Compound & Symmetry & Theory & Calculated E_g (direct) [eV] \\
\hline
Ba₃Cd₂Li₂S₆ & R3̄m & hybrid DFT (HSE06) & 3.08 \\
CaMg4O5 & R-3m & DFT (r2SCAN) & 5.23 \\
CuZnPS4 & I-4 & DFT-PBE & 1.90 \\
NaCo4O5 & Pm & r2SCAN+U & 1.65 \\